* H_i near the SiO2/4H-SiC interface, polar (0001) and (000-1) faces, 1.0 Å into the 4H-SiC from interface 1, the Si face, (0001), of 4H-SiC against SiO2, bonded to 1 C + 1 Si at charge +1, bonded to 3 Si at charge -1: HSE06 (remark: one site in one model; a metastable level; its depth differs with its charge; this method missed its lab check) defect level (0/-1) above EV of 4H-SiC 1.26 eV, EC − E(0/-1) for 4H-SiC 1.87 eV, Et − Ev (0/-1), a-SiO2 3.44 eV, energy from the 0/-1 transition level up to the amorphous SiO2 CBM 4.04 eV